Computed values

[r²SCAN] Ca2Rh4SnSb3 [P-4m2]: bare plasma frequency ω_pl = 3.72 eV, square root of the mean-square Fermi velocity = 4.71 ×10⁵ m/s, ρ_0λ product = 18.0 ×10⁻¹⁶ Ω m², ω_p,min = 2.50 eV, maximum Drude plasma frequency = 4.20 eV, ρ_0λ along the best axis = 13.9 ×10⁻¹⁶ Ω m²
[r²SCAN] VCr2Rh9 [P4/mmm]: bare plasma frequency ω_pl = 4.66 eV, square root of the mean-square Fermi velocity = 3.45 ×10⁵ m/s, ρ_0λ product = 8.96 ×10⁻¹⁶ Ω m², ω_p,min = 3.78 eV, maximum Drude plasma frequency = 5.04 eV, ρ_0λ along the best axis = 7.68 ×10⁻¹⁶ Ω m²
[r²SCAN] HfTi3Ru4 [Pmmm]: bare plasma frequency ω_pl = 4.57 eV, square root of the mean-square Fermi velocity = 7.31 ×10⁵ m/s, ρ_0λ product = 17.5 ×10⁻¹⁶ Ω m², ω_p,min = 4.51 eV, maximum Drude plasma frequency = 4.63 eV, ρ_0λ along the best axis = 17.0 ×10⁻¹⁶ Ω m²
[r²SCAN] ScTi4Zn5 [P4/mmm]: bare plasma frequency ω_pl = 2.21 eV, square root of the mean-square Fermi velocity = 2.96 ×10⁵ m/s, ρ_0λ product = 31.9 ×10⁻¹⁶ Ω m², ω_p,min = 1.79 eV, maximum Drude plasma frequency = 2.39 eV, ρ_0λ along the best axis = 27.1 ×10⁻¹⁶ Ω m²
[r²SCAN] Sc3Au5 [P4/mmm]: bare plasma frequency ω_pl = 4.18 eV, square root of the mean-square Fermi velocity = 5.28 ×10⁵ m/s, ρ_0λ product = 15.5 ×10⁻¹⁶ Ω m², ω_p,min = 3.75 eV, maximum Drude plasma frequency = 4.37 eV, ρ_0λ along the best axis = 14.5 ×10⁻¹⁶ Ω m²
[r²SCAN] MgCrIr4Ga2 [P4/mmm]: bare plasma frequency ω_pl = 2.28 eV, square root of the mean-square Fermi velocity = 3.65 ×10⁵ m/s, ρ_0λ product = 51.3 ×10⁻¹⁶ Ω m², ω_p,min = 1.23 eV, maximum Drude plasma frequency = 2.66 eV, ρ_0λ along the best axis = 39.7 ×10⁻¹⁶ Ω m²
[r²SCAN] AgAuSe [C2/m]: bare plasma frequency ω_pl = 1.26 eV, square root of the mean-square Fermi velocity = 4.71 ×10⁵ m/s, ρ_0λ product = 158 ×10⁻¹⁶ Ω m², ω_p,min = 1.07 eV, maximum Drude plasma frequency = 1.41 eV, ρ_0λ along the best axis = 122 ×10⁻¹⁶ Ω m²
[r²SCAN] ZrTi4In3 [P4/mmm]: bare plasma frequency ω_pl = 2.17 eV, square root of the mean-square Fermi velocity = 2.24 ×10⁵ m/s, ρ_0λ product = 24.5 ×10⁻¹⁶ Ω m², ω_p,min = 1.14 eV, maximum Drude plasma frequency = 2.54 eV, ρ_0λ along the best axis = 18.1 ×10⁻¹⁶ Ω m²
[r²SCAN] Ca6Ag3Si5 [Cm]: bare plasma frequency ω_pl = 2.14 eV, square root of the mean-square Fermi velocity = 3.14 ×10⁵ m/s, ρ_0λ product = 40.0 ×10⁻¹⁶ Ω m², ω_p,min = 0.75 eV, maximum Drude plasma frequency = 3.10 eV, ρ_0λ along the best axis = 20.3 ×10⁻¹⁶ Ω m²
[r²SCAN] Mg2Co3 [C2/m]: bare plasma frequency ω_pl = 4.84 eV, square root of the mean-square Fermi velocity = 4.38 ×10⁵ m/s, ρ_0λ product = 12.3 ×10⁻¹⁶ Ω m², ω_p,min = 4.40 eV, maximum Drude plasma frequency = 5.38 eV, ρ_0λ along the best axis = 8.30 ×10⁻¹⁶ Ω m²
[r²SCAN] HoAu2Si2 [I4/mmm]: bare plasma frequency ω_pl = 4.98 eV, square root of the mean-square Fermi velocity = 8.39 ×10⁵ m/s, ρ_0λ product = 17.6 ×10⁻¹⁶ Ω m², ω_p,min = 4.78 eV, maximum Drude plasma frequency = 5.08 eV, ρ_0λ along the best axis = 16.4 ×10⁻¹⁶ Ω m²
[r²SCAN] Y2MgIr3Ga4 [P-4m2]: bare plasma frequency ω_pl = 4.32 eV, square root of the mean-square Fermi velocity = 5.16 ×10⁵ m/s, ρ_0λ product = 14.2 ×10⁻¹⁶ Ω m², ω_p,min = 2.05 eV, maximum Drude plasma frequency = 5.09 eV, ρ_0λ along the best axis = 10.3 ×10⁻¹⁶ Ω m²
[r2SCAN+rVV10] Zr5As2Te4 [R-3m]: bare plasma frequency ω_pl = 1.99 eV, square root of the mean-square Fermi velocity = 3.48 ×10⁵ m/s, ρ_0λ product = 50.6 ×10⁻¹⁶ Ω m², ω_p,min = 0.99 eV, maximum Drude plasma frequency = 2.33 eV, ρ_0λ along the best axis = 38.1 ×10⁻¹⁶ Ω m²
[r²SCAN] BaMg6Tl2 [P4/mmm]: bare plasma frequency ω_pl = 5.08 eV, square root of the mean-square Fermi velocity = 8.05 ×10⁵ m/s, ρ_0λ product = 16.3 ×10⁻¹⁶ Ω m², ω_p,min = 5.06 eV, maximum Drude plasma frequency = 5.12 eV, ρ_0λ along the best axis = 15.8 ×10⁻¹⁶ Ω m²
[r²SCAN] CaRhSn5 [P4/mmm]: bare plasma frequency ω_pl = 4.37 eV, square root of the mean-square Fermi velocity = 7.63 ×10⁵ m/s, ρ_0λ product = 21.0 ×10⁻¹⁶ Ω m², ω_p,min = 4.18 eV, maximum Drude plasma frequency = 4.46 eV, ρ_0λ along the best axis = 20.4 ×10⁻¹⁶ Ω m²
[r²SCAN] ZrCrP [P4/nmm]: bare plasma frequency ω_pl = 2.21 eV, square root of the mean-square Fermi velocity = 2.42 ×10⁵ m/s, ρ_0λ product = 27.5 ×10⁻¹⁶ Ω m², ω_p,min = 2.15 eV, maximum Drude plasma frequency = 2.31 eV, ρ_0λ along the best axis = 21.5 ×10⁻¹⁶ Ω m²